At the r2SCAN meta-GGA level, polar orthorhombic HfO₂ (space group Pca2_1) with 12.5% of the cations replaced by Nb and 6.25% of the anions replaced by N (stress-free, one quasi-random Hf28Nb4O60N4 cell, single domain, axis 1 the long one and 3 along the polarization as counted from fluorite) (remark: not checked against measurements) shows a piezoelectric constant e33 of -1.12 C/m², a piezoelectric constant e31 of -2.21 C/m², a piezoelectric constant e32 of -1.58 C/m², a piezoelectric constant e15 of -0.44 C/m² and a piezoelectric constant e24 of 0.68 C/m².
According to ωB97M-V//ωB97X-D3(BJ), I atom loss from gaseous SiHF₂I to form SiHF₂ (remark: not checked against measurements) has a bond dissociation energy (BDE) at 0 K of 3.33 eV.
According to B3LYP-D4/C-PCM, the second transition state in the aqueous cleavage of the Ge-H bond of Ge(GeH3)F2-H (a cluster model of germanium) by F⁻ (3 further explicit waters, etchant at 1 mol/L, associative path; at this point: Ge-O forms) has a r(Ge–H_leaving) of 1.576 angstrom, an imaginary-mode frequency ν_i (magnitude) of 64 cm⁻¹, a forming Ge–O bond distance of 2.880 angstrom and an entering group–reaction centre–leaving group angle of 84 deg.
At the HSE06-D3(BJ)//r²SCAN+rVV10 level, the reaction Sn* + SiF4(g) → [1 Si in Sn's place]* + SnF4(g) at a top Sn atom (originally bonded to 5 O) on bare rutile SnO2(110) (1.29 nm² cell) (remark: not checked against measurements; sensitive to the slab's thickness) shows a ΔE_rxn of the conversion of 3.34 eV.
According to HSE06 hybrid DFT, As on Cu's site in Cu2O (Pn-3m) has an As–O nearest-neighbour bond length for charge +1 of 2.03 angstrom, an off-center displacement of As (charge state +1) of 0.01 angstrom, an As–O nearest-neighbour bond length for charge 0 of 2.09 angstrom, an off-center displacement of As (charge state 0) of 0.00 angstrom, an As–O nearest-neighbour bond length for charge -1 of 1.74 angstrom and an off-center displacement of As (charge state -1) of 0.77 angstrom.
At the r2SCAN meta-GGA level, an In atom (bonded to 6 O; 2.95 Å from the defect) at interstitial H (charge +1; as a hydroxyl; nearest metals Ga at 2.3 Å, Zn at 2.5 Å, Zn at 2.9 Å, In at 3.0 Å and In at 3.1 Å) in amorphous oxide with a metal composition of In:Ga:Zn = 2:2:1 (remark: not checked against measurements; a learned potential made the glass; without the cell's charged background, about 0.2 eV higher per unit of positive charge; with the core hole its sign may differ) shows an initial-state In 1s core-level binding energy shift relative to the In average in the defect-free film of -0.33 eV and an In 1s binding energy shift in the initial-state approximation, relative to the same atom without the defect of 0.10 eV.
At the HSE06 hybrid DFT level, an N vacancy near the interface of pseudomorphic Al₀.₂₅Ga₀.₇₅N on GaN(0001) (6.0 Å into the Al0.25Ga0.75N from interface 1, the Ga face, (0001), of GaN against Al0.25Ga0.75N, at a site bonded to 1 Al + 3 Ga) (remark: one site in one model; this method missed its lab check) shows an effective U for charge state +2 of -0.22 eV, an effective U for charge state +1 of 2.75 eV and an effective U for charge state 0 of 0.16 eV.
At the r²SCAN+rVV10 level, one N2 molecule in vitreous Al₂SiO₅ (at one cell's bottleneck, in a ring of 4 Al, 2 Si and 6 O atoms, centred 1.57 Å from the nearest atom of the undisturbed glass, closest contact N to O 2.40 Å) (remark: a learned potential made the glass; bonds of the glass change; a lower path may be missing) shows a hop distance over the barrier of 4.7 angstrom, a greatest start-to-end displacement of an atom of the glass matrix in the activated hop of 0.3 angstrom, an E_m of that single hop from its higher-energy site (coarser settings) of 1.14 eV and a diffusion barrier of that individual hop from its more stable site, with coarser settings of 2.61 eV.
According to r²SCAN+rVV10, the etch step (*O)3SiF + HF(g) + NH3(g) → (*O)2SiF2 + *OH + NH3(g) (HF breaking the Si-O back bond, with NH3 as the proton's relay) on amorphous SiO2 with 4.1 OH per nm² (at a site where one Si atom starts bonded to F at 1.56, O at 1.61, O at 1.62, O at 1.63 Å, 1.45 nm² cell) (remark: one patch of a glass that a learned potential made; one site of one small amorphous model; the surface is metastable, as it has a lower form) has a d(Si–F) of the new bond in the product of 1.57 angstrom and a d(O–H) of the new bond in the product of 0.97 angstrom.
At the r²SCAN+rVV10 level, (0001)-oriented wurtzite-type AlN between B-terminated TiB₂(0001) electrodes at zero bias (8 cation planes thick, AlB2-type TiB2 strained to fit the film, abrupt single-domain model) (remark: not checked against measurements) shows an out-of-plane polarization ratio P_mid-film/P_bulk of 102 %.
According to DFT (PBEsol), the band of the symmetric W-O stretch of O bonded to three W (8 modes per cell) on W(110), with half a layer of O in threefold hollows (2×1) (1.1 nm² cell) (remark: such values missed their lab check in r2SCAN+rVV10) has an intensity-weighted average harmonic wavenumber of 590 cm⁻¹.
According to ωB97M-V//r²SCAN+rVV10, the etch step *YF2 + *O + HF(g) + H2O(g) → *YF2-F + *O-H + H2O(g) (HF splitting its H-F bond over YF2 and O, with H2O as the proton's relay) on fluorinated bixbyite Y2O3(111), with 3.1 bridging F per nm² (1.94 nm² cell) (remark: not checked against measurements) has a pre-reaction coadsorption energy of both molecules, negative when bound of -1.89 eV, an overall reaction energy, separated reactants to separated products of -1.62 eV, an energy of the separated products relative to the separated reactants, at the most favourable site found of -1.76 eV, a reaction energy before product desorption, relative to the separated reactants of -2.74 eV and an E_des of the gaseous product of 1.12 eV.
At the HSE06 on r²SCAN geometries level, a PKA on the O sublattice of hafnium oxide (monoclinic baddeleyite structure, axes a < b < c, β = 99°, bonded to 3 Hf, 192-atom cell at 0 K, kicked about 3° off the line of one of its bonds, towards that neighbour, 3° from pointing at a bonded neighbour, 68° from the c axis, on a line that passes 0.1 Å from the Hf atom 2.0 Å ahead, one trajectory after a recoil of 35.7 eV) (remark: not checked against measurements) shows a total formation energy of the relaxed residual defects of 5.06 eV.
According to r²SCAN+rVV10, an isolated Cu adatom on Rh(111) under 1.5% biaxial tensile strain (remark: this method missed its lab check on metal adatoms; the slab's magnetism may be an artefact) has an E_b of the adatom relative to the free atom (negative = bound) of -3.458 eV.
At the r2SCAN meta-GGA level, an O atom (bonded to 1 In, 1 Ga and 1 Zn; 3.88 Å from the defect) at an O vacancy holding one H (charge -1; as H on metal; the missing O was bonded to 2 In and 1 Zn; nearest metals In at 1.8 Å, In at 1.8 Å, Zn at 2.0 Å, Ga at 3.0 Å and Ga at 3.4 Å) in amorphous phase of InGaZnO₄ (3 K/ps quench) (remark: such values missed their lab check; a learned potential made the glass; metals trap two of the electrons, and in HSE06 such forms are almost never as stable as charge +1) shows a ¹⁷O QCC (C_Q) of 3.96 MHz and an electric field gradient asymmetry parameter of 0.43.
According to optB88-vdW//r²SCAN+rVV10, the reaction MoCl5 → MoCl5* (between the inhibitors) at a full inhibitor layer of methanethiol (bound by MeSH → CH3S* + ½ H2; 6.2 per nm²) on clean (100)-oriented TiN surface (1.78 nm² cell) (remark: not checked against measurements) has an energy change of reaction from isolated reactants to adsorbed products of -2.11 eV.